Simulation summary

Calculations on the reaction O-Ni(C5H5)* + HCOOH → O-Ni(O2CH)* + CpH (co-reactant's ligand exchange; following O-H* + NiCp2 → O-Ni(C5H5)* + CpH; the grafted Ni is bonded to one O of the surface) on α-cristobalite SiO2(101) with 4.9 single silanols per nm² (1.63 nm² cell) with r2SCAN+rVV10 yield a Bader net atomic charge on the reacting Ni atom, transition state of 0.98 e and a Bader net atomic charge on the reacting H atom, transition state of 0.40 e.